crystal	space group	system	theory	me* [m_e]
hexagonal ordered InSe0.5S0.5	P-6m2	-2% biaxial strain in the (0001) plane	r2SCAN+rVV10	0.16